Calculated properties

a-InGaZnO$_4$ cooled at a rate of 270 × 10¹² K/s, O atom (bonded to 1 In and 2 Zn at 1.87 to 2.05 Å), pristine, quenched model 6 / r2SCAN with semicore states (remark: such values missed their lab check; a learned potential made the glass) / quadrupole coupling C_Q of ¹⁷O: 3.84 MHz